## α-quartz SiO2 [P3221], C on O's site, charge -1, spin 1/2, about C1 symmetry, nucleus: O with 2 Si at 1.59 to 1.65 Å, 2.82 Å from the atom with the most spin
DD-PBE0 on HSE06 geometries results
isotropic ¹⁷O HFCC: -15.9 MHz
anisotropic ¹⁷O hyperfine coupling constant b (A∥ = a + 2b): -3.25 MHz
CQ(¹⁷O): -5.14 MHz
net spin within the atom's Voronoi cell: 0.022 electrons

## amorphous HfAl2O5, reaction Al-O + HF → Al-F + H-O of one molecule with one Al-O bond, mean over 3 typical bonds
PBE0-D3(BJ) on r2SCAN+rVV10 geometries results
remark: the same calculation in r2SCAN+rVV10 missed its lab check on reaction energies; a learned potential made the glass; the search is unsure in glasses with a metal; many such bonds gave no path; at some sites the attacked bond doesn't fully break
ΔEr with respect to the isolated gas molecule and the empty glass host (exothermic if < 0): -0.18 eV

## surface reaction Ru(CH2CHCHCH2)(ads) + O(ads) → Ru(CH2CHCCH2)(ads) + OH(ads) on Ru(10-15)
harmonic transition-state theory on RPBE//rev-vdW-DF2 results
log10 of the forward rate coefficient in s⁻¹ per surface site at 200 °C, for unit coverages of the reactants: -9.3
log10 of the forward rate coefficient in s⁻¹ per surface site at 300 °C, for unit coverages of the reactants: -5.4
log10 of the forward rate coefficient in s⁻¹ per surface site at 400 °C, for unit coverages of the reactants: -2.6
log₁₀(k_−1/s⁻¹), reverse step, per site with θ = 1 for each reacting adsorbate, T = 300 °C: -0.6

## amorphous In-Ga-Zn oxide (In:Ga:Zn = 2:1:2), O atom (bonded to 2 In, 1 Ga and 1 Zn at 1.86 to 2.38 Å), defect-free, quenched sample 1
LAK on r2SCAN geometries results
remark: such values missed their lab check; a learned potential made the glass; the sign means little, as η is near 1
¹⁷O QCC (C_Q): 2.28 MHz

## tetragonal zirconium nickel phosphide ZrNiP2 [P4/nmm], r2SCAN-relaxed structure
r2SCAN + spin-orbit coupling results
ρλ along the a axis at constant λ: 15.3 ×10⁻¹⁶ Ω m²
ρ₀λ product along c (constant mean free path approximation): 55.9 ×10⁻¹⁶ Ω m²
ρλ (constant λ, from direction-averaged σ): 20.2 ×10⁻¹⁶ Ω m²

## rock salt Al0.83Sc0.17N with Gd on 16.7% of the cation sites, stress-free, one quasi-random Al32Sc8Gd8N48 cell
r2SCAN+rVV10 results
remark: this method missed its lab check
total energy relative to the wurtzite structure: 254.7 meV per formula unit

## hcp Mg [P63/mmc], (11-20) top surface, current in that plane and perpendicular to [0001], single crystal with fully diffuse surfaces
r2SCAN + a Boltzmann size-effect model results
resistivity at 295 K for a film thickness of 5 nm: 14.4 μΩ·cm
resistivity at 295 K for a film thickness of 10 nm: 9.77 μΩ·cm
resistivity at 295 K for a film thickness of 20 nm: 7.13 μΩ·cm

## wurtzite AlN [P63mc], interstitial Fe, charge +1, 3 unpaired electrons
HSE06 hybrid DFT results
d_Fe–N (3 nearest N): 2.06 Å
spring constant along the Fe–N axis for each of the 3 nearest N atoms: 7.8 eV/Å²
d_Fe–Al (3 nearest Al): 2.22 Å
spring constant along the Fe–Al axis for each of the 3 nearest Al atoms: 10.1 eV/Å²
iron–nitrogen separation for the 4th to 6th closest neighbouring nitrogen atoms: 2.38 Å
bond-stretching force constant k between Fe and its 4th through 6th closest N atoms: 0.9 eV/Å²

## single xenon atom on a perfect, unsupported hexagonal SiO2 double layer, in its well within the opening
r2SCAN+rVV10 results
M_tot (spin): 0.00 μ_B

## NH3* + Br* → NH2* + HBr* on Al-terminated Al3Ta(110)
harmonic transition-state theory on r2SCAN+rVV10//rev-vdW-DF2 results
remark: the same calculation in rev-vdW-DF2 missed its lab check on barriers
log₁₀(k_−1/s⁻¹), reverse step, per site with θ = 1 for each reacting adsorbate, T = 300 °C: 9.2

## BF_ads → B_ads + F_ads on the (110) surface of tungsten
optB88-vdW//rev-vdW-DF2 results
remark: the same calculation in rev-vdW-DF2 missed its lab check
activation barrier relative to the adsorbed reactant: 1.36 eV

## cobalt substituted for silicon at the (110) twin boundary in MnP-structured NiSi, 1.47 solute atoms/nm²
LDA + Landauer transport results
remark: the same calculation in r2SCAN missed its lab check on pure metals' clean boundaries; the functionals differ widely on the added resistance; what a magnetic solute adds depends strongly on the functional; may not be converged
spin-up specific resistance: 2.54 fΩ m²
specific resistance of the spin-down channel: 3.15 fΩ m²